Computed values

## solid Ti(C6H10NO2)2(OtBu)2 (C6H10NO2 has SMILES CC([O-])=CC(=O)N(C)C), C2/c molecular crystal with 2 formula units in the primitive unit cell
r2SCAN-D4//rev-vdW-DF2 results
remark: the same calculation in rev-vdW-DF2 missed its lab check on differences between like compounds
static sublimation energy without vibrational contributions: 140.0 kJ/mol
enthalpy of sublimation at 298 K, estimated as the static sublimation energy minus 2RT: 135.1 kJ/mol
D4 dispersion correction to the static sublimation energy: 87.2 kJ/mol

## the sublimation 1/2 Zr2(dmap)2(OiPr)6(s) → ZrC14H33NO4(g), molecular crystal, space group P-1, 2 formula units per primitive cell, an ordered model of a disordered crystal
rev-vdW-DF2 results
remark: this method missed its lab check on differences between like compounds; this functional's sublimation energies depend on the pseudopotentials
static sublimation energy without vibrational contributions: 165.2 kJ/mol
enthalpy of sublimation at 298 K, estimated as the static sublimation energy minus 2RT: 160.2 kJ/mol

## sublimation Zn4(OCH2tBu)4(Et)4(s) → Zn4(OCH2tBu)4(Et)4(g), P42/n molecular crystal with 2 formula units in the primitive unit cell
rev-vdW-DF2 results
remark: this method missed its lab check on differences between like compounds; this functional's sublimation energies depend on the pseudopotentials
static sublimation energy without vibrational contributions: 179.6 kJ/mol
enthalpy change on sublimation at 298 K: 177.8 kJ/mol
cohesive energy of the crystal relative to unrelaxed molecules: 183.7 kJ/mol
energy change on relaxing an isolated molecule from its crystal geometry: -4.2 kJ/mol

## solid Ti(mmp)2(OtBu)2, molecular crystal, space group P212121, 4 formula units per primitive cell, hypothetical packing copied from the Hf analogue, an ordered model of a disordered crystal
rev-vdW-DF2 results
remark: this method missed its lab check on differences between like compounds; this functional's sublimation energies depend on the pseudopotentials
static sublimation energy without vibrational contributions: 122.5 kJ/mol
enthalpy of sublimation at 298 K, estimated as the static sublimation energy minus 2RT: 117.5 kJ/mol
cohesive energy of the crystal relative to unrelaxed molecules: 139.7 kJ/mol
energy change on relaxing an isolated molecule from its crystal geometry: -17.2 kJ/mol

## solid Sn(C6H12NS2)2(C4H9)2 (C6H12NS2 has SMILES CCCCN(C)C(=S)[S-], C4H9 has SMILES [CH2-]CCC), molecular crystal, space group C2/c, 2 formula units per primitive cell
r2SCAN-D4//rev-vdW-DF2 results
remark: the same calculation in rev-vdW-DF2 missed its lab check on differences between like compounds
static sublimation energy without vibrational contributions: 167.8 kJ/mol
enthalpy change on sublimation at 298 K: 164.8 kJ/mol
D4 dispersion correction to the static sublimation energy: 108.9 kJ/mol

## solid Co(tBu-dad)2, molecular P212121 phase with a 4-formula-unit primitive cell
rev-vdW-DF2 results
remark: this method missed its lab check on differences between like compounds; this functional's sublimation energies depend on the pseudopotentials
static sublimation energy without vibrational contributions: 127.1 kJ/mol
enthalpy of sublimation at 298 K, estimated as the static sublimation energy minus 2RT: 122.2 kJ/mol
cohesive energy of the crystal relative to unrelaxed molecules: 129.0 kJ/mol
energy change on relaxing an isolated molecule from its crystal geometry: -1.9 kJ/mol

## solid In(C7H9O2)3 (C7H9O2 has SMILES CC(=O)C1=C([O-])CCC1), molecular crystal, sp. gr. P21/c, Z(primitive) = 4, assumed isotypic with the Al analogue
r2SCAN+rVV10//rev-vdW-DF2 results
remark: the same calculation in rev-vdW-DF2 missed its lab check on differences between like compounds
static sublimation energy without vibrational contributions: 195.8 kJ/mol
enthalpy of sublimation at 298 K, estimated as the static sublimation energy minus 2RT: 190.8 kJ/mol

## solid Hf(C13H21)(C7H7) (C13H21 has SMILES CC(C)(C)c1cc[c-](C(C)(C)C)c1, C7H7 has SMILES C1=CC=C[CH-]C=C1), molecular crystal, sp. gr. P21/c, Z(primitive) = 4, assumed isotypic with the Zr analogue
PBE0-D4//rev-vdW-DF2 results
remark: the same calculation in rev-vdW-DF2 missed its lab check on differences between like compounds
static sublimation energy without vibrational contributions: 101.5 kJ/mol
enthalpy of sublimation at 298 K, estimated as the static sublimation energy minus 2RT: 96.6 kJ/mol
D4 dispersion correction to the static sublimation energy: 116.3 kJ/mol

## solid Au(CNtBu)(CF3) (CF3 has SMILES F[C-](F)F), molecular crystal, space group P21/c, 8 formula units per primitive cell, an ordered model of a disordered crystal
r2SCAN-D4//rev-vdW-DF2 results
remark: the same calculation in rev-vdW-DF2 missed its lab check on differences between like compounds; the crystal's structure is less sure, from a coarse mesh
static sublimation energy without vibrational contributions: 110.2 kJ/mol
enthalpy of sublimation at 298 K, estimated as the static sublimation energy minus 2RT: 105.3 kJ/mol
D4 dispersion correction to the static sublimation energy: 40.9 kJ/mol

## solid In(C5H10NOS)3 (C5H10NOS has SMILES CCN(CC)C(=O)[S-]), P-1 molecular crystal with 2 formula units in the primitive unit cell
PBE0-D4//rev-vdW-DF2 results
remark: the same calculation in rev-vdW-DF2 missed its lab check on differences between like compounds
static sublimation energy without vibrational contributions: 169.4 kJ/mol
enthalpy change on sublimation at 298 K: 165.0 kJ/mol
D4 dispersion correction to the static sublimation energy: 169.5 kJ/mol

## solid Gd(C12H22NO2)3 (C12H22NO2 has SMILES CCC(C=C([O-])C(C)(C)C)=NCCOC), molecular crystal, sp. gr. P-1, Z(primitive) = 2, assumed isotypic with the Nd analogue
r2SCAN-D4//rev-vdW-DF2 results
remark: the same calculation in rev-vdW-DF2 missed its lab check on differences between like compounds
static sublimation energy without vibrational contributions: 159.3 kJ/mol
enthalpy of sublimation at 298 K, estimated as the static sublimation energy minus 2RT: 154.3 kJ/mol
D4 dispersion correction to the static sublimation energy: 121.5 kJ/mol

## solid-state Ga(C5H11N)Cl3 whose C5H11N unit is written C1CCNCC1 in SMILES, P-1 molecular crystal with 2 formula units in the primitive unit cell
r2SCAN+rVV10//rev-vdW-DF2 results
remark: the same calculation in rev-vdW-DF2 missed its lab check on differences between like compounds
static sublimation energy without vibrational contributions: 116.6 kJ/mol
enthalpy change on sublimation at 298 K: 112.3 kJ/mol